First-principles data

With r2SCAN+rVV10, we obtain for the reaction Hf-O + NH3 → Hf-NH2 + H-O of one molecule with one Hf-O bond in Hf2Si2O5N2 with an amorphous structure (at one 2.33 Å bond picked as typical, with the attacked Hf bonded to 5 O and 2 N, and the leaving O to 1 Si and 2 Hf at angles of 87° and 108° to the bond, at the transition state) (remark: a learned potential made the glass; other bonds change too; the attacked bond doesn't fully break) a q_Bader(attacked Hf) of 2.56 e, a net Bader charge on the departing O of -1.48 e, a net atomic charge of the molecule's N from Bader analysis of -1.47 e and a Bader charge on the transferred H atom of 0.61 e.